According to the study of a magnetic slab (r2SCAN), cubic perovskite LaNiO₃ (face: (1 0 0)) has a surface moment enhancement Δm of the element with the largest magnetic moment of 0.19 μ_B.